Calculated properties

crystal  space group  functional  remark  result
NiAuAl3  P3m1  DFT (r2SCAN)  -  mass per unit volume 7.30 g/cm³; energy relative to competing phases 56 meV per atom; atomization energy per atom 4.27 eV atom⁻¹; DOS at E<sub>F</sub> 0.18 per eV per atom
niobium molybdenum oxide (NbMoO<sub>4</sub>)  I4<sub>1</sub>md, #109  DFT (r2SCAN)  -  maximum local magnetic moment 0.50 μB; net magnetization 0.00 T; spin polarization ratio at the Fermi energy (absolute value) 0.0 %; min(E<sub>non</sub>-FM) − E<sub>FM</sub> -20 meV per magnetic atom
silver titanium vanadium selenide (AgTi<sub>2</sub>VSe<sub>6</sub>)  P312, #149  r2SCAN+rVV10  the magnetic order is undecided  magnetization M 0.00 μ_B/atom
potassium copper iridium oxide (K<sub>2</sub>Cu<sub>2</sub>IrO<sub>6</sub>)  C2/m, #12  DFT (r2SCAN)  -  maximum local magnetic moment 0.97 μB; net magnetization 0.00 T; min(E<sub>non</sub>-FM) − E<sub>FM</sub> -45 meV per magnetic atom
BaMg2P2  P-3m1  derived from diffusion Monte Carlo on cohesion (with LDA's fixed nodes, against r2SCAN)  -  DMC lowering of the cohesive energy 0.10 eV atom⁻¹
BaBOF3  P21  DD-r2SCANH with spin-orbit coupling  -  calculated bandgap energy 12.00 eV
lutetium iron carbide (Lu<sub>2</sub>Fe<sub>24</sub>C)  P4/mmm, #123  DFT (r2SCAN)  -  heat of formation 0.00 eV atom⁻¹
manganese iron zinc carbide (Mn<sub>5</sub>Fe<sub>2</sub>ZnC<sub>2</sub>)  Immm, #71  DFT (r2SCAN)  -  heat of formation 0.02 eV atom⁻¹
ZnGaBS<sub>4</sub>  P222, #16  r2SCANh  -  calculated bandgap energy 2.97 eV
Ca<sub>2</sub>EuSiO<sub>5</sub>  P4mm, #99  DFT (r2SCAN)  -  volume per atom 11.9 Å³/atom
iron nickel arsenide (FeNiAs)  P4/nmm, #129  DFT (r2SCAN)  -  mass per unit volume 8.11 g/cm³; energy relative to competing phases 80 meV per atom; atomization energy per atom 4.18 eV atom⁻¹; DOS at E<sub>F</sub> 0.26 per eV per atom
Be<sub>2</sub>As<sub>2</sub>O<sub>7</sub>  Pm, #6  r2SCAN+rVV10  -  mass per unit volume 3.67 g/cm³; atomization energy per atom 4.81 eV atom⁻¹
hexagonal perovskite RbMgH<sub>3</sub>  -  G0W0 with the Bethe-Salpeter equation (from r2SCAN)  estimated for the indirect exciton, with the direct one at 5.13 eV  calculated optical energy gap from BSE on top of G0W0 4.80 eV
yttrium molybdenum beryllium sulfide (Y<sub>2</sub>MoBe<sub>4</sub>S)  R-3m, #166  DFT (r2SCAN)  -  volume per atom 15.2 Å³/atom
Ge<sub>2</sub>RuI<sub>6</sub>  C2/m, #12  r2SCAN+rVV10  -  mass per unit volume 5.54 g/cm³; energy relative to competing phases 45 meV per atom; atomization energy per atom 2.85 eV atom⁻¹
strontium manganese oxide (Sr<sub>2</sub>Mn<sub>2</sub>O<sub>5</sub>)  Pbam, #55  DFT (r2SCAN)  -  calculated bandgap energy 1.62 eV
Ag<sub>2</sub>CdSiS<sub>4</sub>  Pmn2<sub>1</sub>, #31  hybrid DFT (HSE06)  -  heat of formation -0.58 eV atom⁻¹
K<sub>3</sub>SbSe<sub>4</sub>  R3c, #161  hybrid DFT (HSE06)  -  calculated bandgap energy 2.40 eV
scandium nickel silicide (ScNiSi)  P4/nmm, #129  DFT (r2SCAN)  the magnetic order is undecided  maximum local magnetic moment 0.54 μB; net magnetization 0.17 T; spin polarization ratio at the Fermi energy (absolute value) 15 %; min(E<sub>non</sub>-FM) − E<sub>FM</sub> 2 meV per magnetic atom
rubidium copper arsenide (Rb<sub>2</sub>CuAs)  Cmcm, #63  DFT (PBE)  -  volume per atom 32.4 Å³/atom
CuIrS3  Pmma  DFT (r2SCAN)  -  volume per atom 16.9 Å³/atom
Cs<sub>5</sub>S<sub>2</sub>Cl  I4/mcm, #140  r2SCAN+rVV10  -  volume per atom 38.5 Å³/atom
Ba<sub>2</sub>PI  R-3m, #166  r2SCAN+rVV10  -  heat of formation -1.71 eV atom⁻¹
VO(BO<sub>3</sub>)  P3m1, #156  DFT (PBE)  -  volume per atom 20.5 Å³/atom